{"formula": "Tl₂VI₂Br₄", "sg": "Immm", "xc": "r2SCAN+U+rVV10", "effective mass of electrons [m_e]": 8.90}
{"formula": "CsPbPS₄", "sg": "Pnma", "xc": "r2SCAN+rVV10", "effective mass of electrons [m_e]": 0.81}
{"formula": "CoFeAlS₄", "sg": "P4₁22", "xc": "r2SCAN meta-GGA", "effective mass of electrons [m_e]": 5.00}
{"formula": "alluaudite Na₂MnFe₂(PO₄)₃", "xc": "r2SCAN+U", "effective mass of electrons [m_e]": 13.00}
{"formula": "RbSr₂PuO₅", "sg": "Immm", "xc": "r2SCAN meta-GGA", "effective mass of electrons [m_e]": 42.00}
{"formula": "Ca3P2", "sg": "P-3m1", "xc": "r2SCAN+rVV10", "effective mass of electrons [m_e]": 0.82}
{"formula": "Sr₂MnTiO₆", "sg": "Pm-3m", "xc": "r2SCAN+U", "effective mass of electrons [m_e]": 0.53}
{"formula": "ordered Rb₀.₅K₁.₅TeO₃", "sg": "P321", "xc": "r2SCAN meta-GGA", "effective mass of electrons [m_e]": 1.20}